V$_{3}$Cr$_{2}$ (space group I4/mmm, #139), tungsten at the chromium position, 1 in 10 by PBEsol => substitution energy E$_{sub}$ 0.27 eV